Simulation summary

We ran r2SCAN shifted to the HSE06 gap + SOC on intermetallic Zr₂Ni₂GaBi (space group I-42d) and found that its index of refraction at 589 nm for light polarized perpendicular to the c-axis is 4.53 and its RI at 589 nm (along c) is 4.80. We ran r2SCAN+rVV10 shifted to the HSE06 gap on NH₄CdPO₄·H₂O (space group Pnma) and found that its index of refraction for a-polarized light (589 nm) is 1.62, its refractive index nb at 589 nm is 1.62 and its RI at 589 nm (along c) is 1.64.